Computed values

aluminium nitride (AlN) in P63mc, no. 186, ordered alloy with carbon at a site fraction x = 1/8 on the aluminum sublattice, B4 parent lattice, cell formula Al7CN8, cell symmetry P3m1, total charge 0, tensile axis [0001], uniaxial stress conditions / RPBE / true tensile stress σ at ε = 1% 2.82 GPa / true tensile stress σ at ε = 2.5% 7.20 GPa / true tensile stress σ at ε = 5% 14.4 GPa / true tensile stress σ at ε = 6.2% 17.7 GPa / true tensile stress σ at ε = 7.5% 20.7 GPa / true tensile stress σ at ε = 8.1% 21.1 GPa
elemental silicon (Si) in Fd-3m, no. 227, ordered alloy with boron at a site fraction x = 1/16 on the silicon sublattice, cell formula Si15B, SG F-43m, charge 0, tensile axis [111], other σ_ij = 0 / DFT (r2SCAN) / true tensile stress σ at ε = 15% 20.9 GPa / true tensile stress σ at ε = 16.2% 21.0 GPa / true tensile stress σ at ε = 17.5% 21.0 GPa / true tensile stress σ at ε = 18.8% 20.5 GPa / true tensile stress σ at ε = 20% 19.9 GPa